- a-Ga2O3, O atom (bonded to 3 Ga; 2.72 Å from the defect) at an O vacancy holding one H (charge +1; as H on metal; the missing O was bonded to 3 Ga; nearest metals Ga at 1.7 Å, Ga at 1.9 Å, Ga at 2.1 Å, Ga at 3.3 Å and Ga at 3.4 Å): DFT (r2SCAN) (remark: such values missed their lab check; a learned potential made the glass) quadrupole coupling C_Q of ¹⁷O 3.97 MHz, field-gradient asymmetry η 0.23
- initially bare MgO(100), after adsorbing 11.4 HBr per nm², 1.41 nm² cell: r2SCAN+rVV10 (remark: a rebuilt layer, which a real surface needn't reach; from a provisional projection) mean ICOHP of the intact back bonds to Mg before the modification (lifted surface O bonded to 1 H of the added atoms) -1.41 eV, mean ICOHP of the intact back bonds to Mg after the modification (lifted surface O bonded to 1 H of the added atoms) -1.33 eV
- 3C-SiC, N_i center: hybrid DFT (HSE06) distance from the N atom to its nearest neighbour, C (charge +2) 1.27 Å, distance from the N atom to its nearest neighbour, C (charge +1) 1.33 Å, distance from the N atom to its nearest neighbour, C (charge 0) 1.38 Å, distance from the N atom to its nearest neighbour, C (charge -1) 1.41 Å
- amorphous In-Zn-O with In:Zn = 1:2, O atom (bonded to 3 In and 1 Zn; 3.61 Å from the defect) at interstitial H (charge +1; as a hydroxyl; nearest metals Zn at 2.3 Å, In at 2.6 Å, In at 2.8 Å, In at 2.9 Å and Zn at 3.2 Å): DFT (r2SCAN) (remark: such values missed their lab check; a learned potential made the glass) quadrupole coupling C_Q of ¹⁷O 2.41 MHz, field-gradient asymmetry η 0.27
- hydroxylated (-111) surface of monoclinic HfO2 with 2.3 terminal and 2.3 bridging OH groups per nm², Hf atom (in C7H11HfN; bonded to N and 5 C, and to 4 O of the surface) of the adsorbed product of the step O-H* + O-Hf(C5H5)(NMe2)2* → (O)2Hf(C5H5)(NMe2)* + HNMe2 (earlier: HfCp(NMe2)3 binds at O-H and loses NMe2 as HNMe2), adsorbed at a surface density of 0.76 × 10¹⁴ per cm²: PBEsol ΔSCF on r2SCAN+rVV10 geometries (remark: not checked against measurements; the product may have lower forms; less sure for a transition metal in a compound) core-level Hf 4f7/2 binding-energy shift (relative to Hf bonded to 3 N and 5 C in gaseous HfCp(NMe2)3) 0.37 eV
- polar orthorhombic ZrO2 (space group Pca2_1) with 12.5% of the cations replaced by Gd and 12.5% by Nb, no applied stress, one quasirandom Zr24Gd4Nb4O64 supercell, single-domain homogeneous reversal by way of the T phase (P4_2/nmc): DFT (r2SCAN) (remark: not checked against measurements) switching barrier 16.2 meV per formula unit, energy of the reversed state relative to the start, with the dopants left in place -3.8 meV per formula unit, spontaneous polarization (half the charge switched along c) 48.2 μC/cm²
- gas-phase intermediate on the protolysis route from IrF6 + HI to IrF5I + HF, quartet, whose only reacting bonds are the old Ir-F and the new H-F: ωB97X-D3(BJ) Ir-F distance (bond that the reaction breaks) 2.10 Å, Ir-F Mayer bond order (bond that the reaction breaks) 0.35, H-I distance (bond that the reaction breaks) 2.18 Å, H-I Mayer bond order (bond that the reaction breaks) 0.29, Ir-I distance (bond that the reaction forms) 3.99 Å, Ir-I Mayer bond order (bond that the reaction forms) 0.00
- amorphous Ga-Zn-O with Ga:Zn = 5:1, Ga atom (neighbours O at 1.88, 1.90 and 1.90 Å; nearest metal Ga at 2.83 Å; 1.98 Å from the defect) with the most spin in its sphere at an O vacancy (charge +1; the missing O was bonded to 3 Ga; nearest metals Ga at 2.0 Å, Ga at 2.4 Å, Ga at 2.5 Å, Ga at 3.1 Å and Zn at 3.5 Å): HSE06 on r2SCAN geometries (remark: not checked against measurements; a learned potential made the glass; this method's Ga and In couplings were 30 to 70% too small in two measured radicals; the isotropic part lacks core polarization; this form is never the stable one in HSE06) isotropic ⁶⁹Ga hyperfine coupling 3936 MHz, principal ⁶⁹Ga hyperfine value (smallest in size) 3853 MHz, principal ⁶⁹Ga hyperfine value (middle in size) 3855 MHz, principal ⁶⁹Ga hyperfine value (largest in size) 4101 MHz